YBi(BO<sub>3</sub>)<sub>2</sub> in R-3
functional: r2SCAN
field gradient Vzz (Y): -4.99 ×10²¹ V/m²
field gradient's asymmetry (Y): 0.00
field gradient Vzz (Bi): -6.82 ×10²¹ V/m²
field gradient's asymmetry (Bi): 0.00
quadrupole coupling size (Bi): 69.6 MHz
highest NQR line (Bi): 11.6 MHz

PbYInBr<sub>6</sub> in P-31c
functional: r²SCAN+rVV10
distance to the next valence band: 0.00 eV